DFT results

Experimentally, BaO (Fm-3m) has a formation enthalpy of -133 kcal/mol (291 K). With r2SCANh, we obtain for rock-salt BaO [Fm-3m] a formation energy from the elements of -2.76 eV per atom.